When Ba2LaNbO6 [P2_1/c] is calculated with r2SCAN, the lattice constant a is 6.153 Å, the lattice constant b is 6.103 Å and the lattice constant c is 10.54 Å.

When Hg substituting for Ga (site 2 of 2) in In2Ga3AlAs6 [P-4m2] (1 in 6) is calculated with r2SCAN, the lattice constant a is 4.116 Å, the lattice constant c is 17.72 Å, the mean distance from the doped site to its 4 nearest neighbours is 2.616 Å and the change in volume per atom is 1.707 %.

When ordered PtS0.5Se0.75Te0.75 [P1] is calculated with r²SCAN+D3(BJ), the lattice constant a is 3.814 Å, the lattice constant b is 6.583 Å and the lattice constant c is 10.99 Å.

We ran HSE06 on a substitutional nitrogen impurity at the oxygen site (2-fold site) in BaVO3Cl [Pnma] (site fraction 1/24) and found that its lattice constant a is 10.58 Å, its lattice constant b is 5.266 Å, its lattice constant c is 7.430 Å, its mean distance from the doped site to its nearest neighbour is 1.682 Å and its change in volume per atom is 0.273 %.

We ran r2SCAN on ordered ZnS0.125Se0.875 [P3m1] and found that its lattice constant a is 3.975 Å and its lattice constant c is 26.12 Å.

We ran PBEsol on a substitutional silver impurity at the bismuth site (site 1 of 2) in monoclinic BaBiO3 [C2/m] (site fraction 1/6) and found that its lattice constant a is 10.51 Å, its lattice constant b is 6.065 Å, its lattice constant c is 6.105 Å, its mean distance from the doped site to its 6 nearest neighbours is 2.224 Å and its change in volume per atom is -3.453 %.

When BaPb3 (R-3m) is measured, a = 7.287, c = 25.77 Å (hR9) and the density is 9.62 g/cm³ (Mg3In type, single crystal, X-ray density, single-crystal X-ray diffraction). We ran r2SCAN on BaPb3 [R-3m] and found that its lattice constant a is 7.423 Å, its lattice constant c is 25.81 Å, its density is 9.211 g/cm³, its mean distance to the nearest neighbour is 3.383 Å and its shortest distance between two atoms is 3.186 Å.

When B substituting for N (site 1 of 3) in Nb3WCN3 [P3m1] (1 in 12) is calculated with r2SCAN, the lattice constant a is 2.955 Å, the lattice constant c is 11.50 Å, the mean distance from the doped site to its 6 nearest neighbours is 2.242 Å and the change in volume per atom is 0.893 %.

We ran r2SCAN on Cu2Co2Al7 [C2/m] and found that its lattice constant a is 5.997 Å, its lattice constant b is 7.545 Å, its lattice constant c is 6.601 Å, its density is 4.940 g/cm³, its mean distance to the nearest neighbour is 2.394 Å and its β of the conventional cell is 102.5 °.

When ordered Ge0.375Si0.625 [I-42m] is calculated with r2SCAN, the lattice constant a is 5.520 Å and the lattice constant c is 11.03 Å.

We ran PBEsol on HfPd2In [P4/mmm] ((001) biaxial strain ε_∥ = +1.6%, ordered-cell indexing) and found that its lattice constant a is 3.401 Å and its lattice constant c is 6.207 Å.

We ran r2SCAN on a substitutional nickel impurity at the cobalt site (next to 12 Co) in Co3Zn [P-6m2] (16.7% Ni doping) and found that its lattice constant a is 2.520 Å, its lattice constant c is 8.224 Å, its mean distance from the doped site to its 12 nearest neighbours is 2.484 Å and its change in volume per atom is -0.267 %.